formula & symmetry & case & method & remark & result \\
\hline
amorphous-phase SrTiO$_3$ & - & reaction Ti-O + NH3 → Ti-NH2 + H-O of one molecule with one Ti-O bond, at a single typical bond 1.83 Å long, where the attacked titanium has 5 Ti–O bonds and the leaving oxygen has 2 O–Ti and 2 O–Sr bonds, the reacting one at 90°, 94° and 129° to the others & rev-vdW-DF2 on r²SCAN+rVV10 geometries & barely checked against measurements; a learned potential made the glass; other bonds change too; probably about 0.2 eV too low, to judge by coupled cluster on molecules; the search is unsure in glasses with a metal; includes the molecule's move from another atom, where it may react more easily; the attacked bond doesn't fully break & barrier height from the molecule's lowest-energy configuration adjacent to the bond 1.02 eV \\
indium gallium oxide (amorphous, 1 In per 2 Ga) & - & O atom (bonded to 2 In and 1 Ga; 2.89 Å from the defect) at an O vacancy holding one H (charge +1; as H on metal; the missing O was bonded to 1 In and 2 Ga; nearest metals Ga at 1.9 Å, In at 2.2 Å, Ga at 2.3 Å, Ga at 3.1 Å and Ga at 3.7 Å) & HSE06 on r²SCAN geometries & such values missed their lab check; a learned potential made the glass & NQCC C_Q for ¹⁷O 6.58 MHz \\
bare Al(111) & - & ordered monolayer of the phosphonic acid C6H7O3P (R-PO(OH)2 → RPO3* + H2, R = phenyl) & rev-vdW-DF2 & this kind of calculation missed its lab check; at one density or more, the molecules pull a cation off the surface, and may etch it & coverage Γ of lowest E per molecule (tested at 3.63, 4.15 and 4.84) 4.84 molecules/nm² \\
Ta$_2$C & P$\bar{3}$m1, trigonal & ruthenium diffusing interstitially & r2SCAN & - & net atomic charge of Ru from Bader analysis, lowest-energy state -1.59 e \\
Aurivillius-phase SrBi2Ta2O9 & Cmc21 & Sc on Ta's site, with the pure elements as reservoirs & r²SCAN with HSE06 band edges & not checked against measurements & defect formation energy E^f for a mid-gap Fermi level 1.49 eV; favoured charge state with the Fermi energy at the middle of the band gap -2 e \\
reaction Ru(C6H6)(chd)* + O* → Ru(C6H6)* + cyclo[CH(O)CH2CH2CHCHCH]* on Ru(10-15) precovered with 5.9 O per nm² & - & 1.69 nm² cell, chd: 1,3-cyclohexadiene & harmonic transition-state theory on RPBE//rev-vdW-DF2 & the layer rearranges into a higher form than its reference, and a lower one may exist; an adsorbate's ring lies on the surface, and has nearly left its metal; the barrier may be far too high, as the path may not begin at the reactant's lowest pose; the search may have missed a lower arrangement of the layer; the barrier may be too low, as DFT didn't follow the whole path; a lower path may have been missed; DFT didn't follow the whole path; may be too fast, as any rise to the separated fragments isn't counted & log10 of the forward rate constant in s⁻¹ at 200 °C, per site at unit coverages -7.2; log10 of the forward rate constant in s⁻¹ at 300 °C, per site at unit coverages -3.8; log10 of the forward rate constant in s⁻¹ at 400 °C, per site at unit coverages -1.4 \\
amorphous In-Ga oxide (In:Ga = 2:1) & - & O atom (neighbours In at 2.06 Å (which has 6 O), In at 2.09 Å (5 O), In at 2.12 Å (6 O), In at 2.36 Å (6 O)), defect-free, quenched sample 4, 1 eV broadening, energy scale calibrated to ZnO's measured peak & r²SCAN with a full core hole & not checked against measurements; a learned potential made the glass & O K-edge XANES peak height (absolute cross section, peak 1 of 4) 1.06 Mb; O K-edge XAS peak cross-section (peak 2 of 4) 0.77 Mb; σ$_{abs}$ at the 3rd of 4 O K-edge peaks 0.79 Mb; O K-edge XAS peak cross-section (peak 4 of 4) 0.40 Mb \\
uncovered Pt(111) surface & - & reaction TaCl5 → TaCl4* + Cl* (dissociative adsorption), lateral cell area of 1.07 nm² & r²SCAN+rVV10 & its electronic state is in doubt & ΔE$_{ZPE}$ of the intrinsic activation barrier (adsorbed state → TS) -0.02 eV; zero-point correction to E$_{TS}$, with the separated reactants as the zero of energy 0.00 eV; ZPE correction to the adsorption energy of the unreacted adsorbed state 0.02 eV; zero-point correction to ΔE$_{rxn}$, from the separated reactants to the product 0.00 eV \\
monoclinic ZrO$_2$ & - & hafnium-silicon pair (Hf$_{\mathrm{Zr}}$–Si$_{\mathrm{Zr}}$), charge 0, atom: Si with 4 O at 1.64 to 1.71 Å, part of the defect & r2SCAN & - & net Bader charge on Si in the ground state 3.15 e \\
the aqueous cleavage of the Si-Ge bond of SiH(GeH3)2-GeH3 (a cluster model of SiGe) by acid hydrolysis with H3O⁺ & - & 3 further explicit waters, etchant at 1 mol/L, direct path with no adduct & LC-ωPBE-D3(BJ)/SMD//B3LYP-D4 & this method missed its lab check; the change with temperature is unreliable; probably too high, as the hydronium must stay beside the bond; ωB97M-V's barriers for Ge and SiGe are far above those from measured etch rates & log10(k$_{Eyring}$/s⁻¹) per bond at 80 °C with 1 mol/L etchant -16.0; log10(k$_{Eyring}$/s⁻¹) per bond at 160 °C with 1 mol/L etchant -12.5 \\
alpha-Al$_2$O$_3$ & R$\bar{3}$c, rhombohedral & hafnium-hafnium pair (Hf$_{\mathrm{Al}}$–Hf$_{\mathrm{Al}}$), charge +1, spin 1/2, about D3 symmetry, nucleus: O with 2 Al at 1.87 Å and 2 Hf at 2.15 Å, 2.15 Å from the atom with the most spin, mean of 3 alike & r²SCAN on HSE06 geometries & - & ¹⁷O NQCC -2.76 MHz; Voronoi atomic spin population ρ 0.055 electrons \\
bare WC(0001), ending in W & - & ordered monolayer of the phosphonic acid C4H11O3P (R-PO(OH)2 → RPO3H* + ½ H2, R = butyl), surface density 3.42 molecules per nm², 1 in each cell & optB88-vdW on rev-vdW-DF2 geometries & not checked against measurements & average reaction energy per adsorbate (uncoated surface and gas as reference, negative = favourable) -3.06 eV \\
N out-diffusion at Si-terminated ZrSi$_2$(021) & - & axes c < a < b, the most weakly bound atom of an adsorbed layer of 4.9 N atoms/nm² (3 per cell), with the others left on the surface, from its most stable site up to 2.58 Å deep to that on the surface & rev-vdW-DF2 & not checked against measurements; the highest saddle may be that of a move along the surface & change in the energy barrier on including zero-point energy -0.03 eV; frequency prefactor evaluated at 300 °C 8.3e+12 s⁻¹ \\
clean MgO(100) surface & - & ordered monolayer of the carboxylic acid C13H26O2 (R-COOH → RCOO* + H*, R = dodecyl, H* on a surface anion), surface density 3.25 molecules per nm², 2 in each cell & BEEF-vdW on rev-vdW-DF2 geometries & not checked against measurements & average reaction energy per adsorbate (uncoated surface and gas as reference, negative = favourable) -1.92 eV \\
TaN & P$\bar{6}$2m, hexagonal & V_Ta–I complex, most favorable of the nonequivalent Ta sites, I surrounded by 3 N and 1 Ta atoms & r2SCAN & not checked against measurements; the small cell strains the interstitial, raising its energy; includes the vacancy's move to another kind of site & E$_b$ of interstitial I to the vacancy (no ZPE, E$_b$ > 0 for attraction) 7.66 eV; vacancy trapping energy of interstitial iodine with zero-point correction (positive when trapping is favorable) 7.68 eV \\
MgZnO2 (Pmc21) with Sb on 3.12% of the Mg sites (6.6×10²⁰ cm⁻³) & - & ordered alloy, periodic array of neutral dopants, at the undoped r2SCAN lattice & r2SCAN & not checked against measurements & average linear lattice expansion if the cell were free to relax 0.315 %; linear strain along a after variable-cell relaxation 0.182 %; linear strain along b after variable-cell relaxation 0.129 %; c-axis lattice strain upon cell relaxation 0.635 %; (Δa/a)/N$_{dopant}$ 4.76 Å^3; calculated bandgap shift caused solely by the dopants' lattice strain -0.035 eV \\